First-principles data

pyrite-type palladium dinitride, point defect V_Pd⁰, supercell of 48 atoms, under palladium-rich conditions by HSE06 hybrid DFT (remark: doubtful: it includes the strain energy of another functional's geometry) → defect formation energy -0.97 eV
tetragonal LaScGa₂ (No. 123), point defect La_Ga⁰, 32-atom supercell, referenced to the pure elements by PET-OMat-S (machine-learned potential) → defect formation energy 1.79 eV
La2Ag3CuSn4 (P-4m2), neutral Ag-on-Sn antisite (site 2 of 3), 30-atom cell, from the pure elements by r²SCAN+SOC (remark: doubtful: it includes the strain energy of another functional's geometry) → defect formation energy 0.30 eV
trigonal Cs₃H₂F (No. 164), point defect Liᵢ⁰, 24-atom supercell, referenced to the pure elements by PET-OMat-S (machine-learned potential) → defect formation energy 0.55 eV
monoclinic Bi₂Sb₂SeTe₅ (No. 12), point defect V_Bi⁰, 30-atom supercell, referenced to the pure elements by PET-MAD-S 1.6+D3(BJ) (machine-learned potential) → defect formation energy 2.61 eV
Zr2MnZn (P4/mmm), neutral Zn vacancy, 32-atom cell, from the pure elements by MS-PBEl (remark: doubtful: it includes the strain energy of another functional's geometry) → defect formation energy 1.56 eV
monoclinic In₃AlP₃Sb (No. 8), point defect Hᵢ⁰, 32-atom supercell, referenced to the pure elements by HSE06 hybrid DFT (remark: doubtful: it includes the strain energy of another functional's geometry) → defect formation energy 1.59 eV
trigonal Sn₄S₃SeTe₄ (No. 156), point defect V_Te⁰ (site 1 of 4), 36-atom supercell, referenced to the pure elements by PET-OMat-S (machine-learned potential) (remark: doubtful: it includes the strain energy of another functional's geometry) → defect formation energy -0.74 eV